First-principles data

Within PBE+D4, a slab model of the (11-20) surface of AlCaSi (film thickness ~10 Å, plane indexed on the ordered lattice, Sr replacing the outermost Ca atoms) is found to have a vacuum work function of 3.89 eV.